DFT results

[PET-OMat-S (machine-learned potential)] AgInSe2 (Pmn21): bulk modulus = 41 GPa; vs experiment: AgInSe2 (chalcopyrite, I-42d): bulk modulus 42 GPa
[DFT (LDA)] zinc-blende CdSe (F-43m): bulk modulus = 59 GPa; vs experiment: CdSe (P63mc): bulk modulus 53 GPa
[PET-OMat-S (machine-learned potential)] Nb3TaTiMo2 (R-3m), superlattice with a 2 + 2 repeat: bulk modulus = 180 GPa
[DFT-r2SCAN] MoPdPt (Cmme), 2 + 2 superlattice: bulk modulus = 243 GPa
[SevenNet-l3i5 (machine-learned potential)] BaSrIn2Sn2H2 (Pc), superlattice with a 2 + 2 repeat: bulk modulus = 32 GPa
[PET-OMat-S (machine-learned potential)] TaNbMo2C2 (P3m1): bulk modulus = 241 GPa
[rev-vdW-DF2] BiSeCl (P63mc): bulk modulus = 24 GPa
[MACE-MPA-0+D3(BJ) (machine-learned potential)] CsGdSeS (P2/m), superlattice with a 1 + 1 repeat: bulk modulus = 38 GPa
[PET-OMat-S (machine-learned potential)] SmScAs2 (R-3m): bulk modulus = 76 GPa
[Stillinger-Weber (force field)] Cd2Hg2SeTe3 (P3m1), superlattice with a 2 + 2 repeat: bulk modulus = 45 GPa
[PET-OMat-S (machine-learned potential)] Ta2MoWN2 (P21/m), 2 + 2 superlattice: bulk modulus = 309 GPa
[DFT-PBEsol] Sc4Ru2LiCu (P4/nmm), 2 + 2 superlattice: bulk modulus = 110 GPa
[MACE-MPA-0 (machine-learned potential)] CsRbKCu3AsP (R3m), superlattice with a 1 + 1 repeat: bulk modulus = 12 GPa
[MACE-MPA-0 (machine-learned potential)] zinc-blende SiGe (F-43m): bulk modulus = 75 GPa
[MACE-MPA-0+D3(BJ) (machine-learned potential)] Hf2Fe3As2 (R3m): bulk modulus = 199 GPa
[DFT-r2SCAN] Au2InSn (P-6m2), 1 + 1 superlattice: bulk modulus = 88 GPa
[PET-OMat-S (machine-learned potential)] NbMoW6 (Pmmn), superlattice with a 2 + 2 repeat: bulk modulus = 273 GPa
[PET-OMat-S (machine-learned potential)] LaScZr2P4 (P21/m), superlattice with a 2 + 2 repeat: bulk modulus = 103 GPa
[MACE-MPA-0 (machine-learned potential)] Rh8CuNi (P4/nmm), 2 + 2 superlattice: bulk modulus = 240 GPa
[MACE-MPA-0 (machine-learned potential)] MnCo6Pt (Pmm2): bulk modulus = 172 GPa
[MACE-MPA-0 (machine-learned potential)] Y6AsPTe4 (P21/m), superlattice with a 2 + 2 repeat: bulk modulus = 65 GPa
[SevenNet-l3i5 (machine-learned potential)] Hf2Ti2Te3Se3 (Pm), superlattice with a 1 + 1 repeat: bulk modulus = 40 GPa
[DFT-PBEsol] Ca3MgC (Pm-3m): bulk modulus = 39 GPa
[MACE-MPA-0 (machine-learned potential)] TaTiCo2 (P4/mmm), 1 + 1 superlattice: bulk modulus = 191 GPa
[DFT-PBEsol] Mn2FeGa (P4/mmm): bulk modulus = 188 GPa
[DFT-r2SCAN] AlGaN2 (P3m1), 2 + 2 superlattice: bulk modulus = 204 GPa
[MACE-MPA-0 (machine-learned potential)] Sc2Pt2Pd2ZnCd (P-4m2), superlattice with a 1 + 1 repeat: bulk modulus = 134 GPa
[PET-MAD-S 1.6 (machine-learned potential)] BaLaCuSe3 (P21/m): bulk modulus = 43 GPa
[DFT-PBEsol] Pd6AlIn (Fm-3m), 1 + 1 superlattice: bulk modulus = 182 GPa
[EAM (force field)] Pt2Pd2Fe3Co3 (Pmm2), superlattice with a 1 + 1 repeat: bulk modulus = 189 GPa
[PET-MAD-S 1.6 (machine-learned potential)] TiRh4Cd2Al (P4/mmm): bulk modulus = 174 GPa
[PET-MAD-S 1.6 (machine-learned potential)] Hf2Zr2CN2 (I-4m2), 1 + 1 superlattice: bulk modulus = 183 GPa